K3Mg2CdF9 [P-3m1] by PBEsol -> mixing enthalpy with respect to Pm-3m KMgF3 and Pm-3m KCdF3 2.540 meV atom⁻¹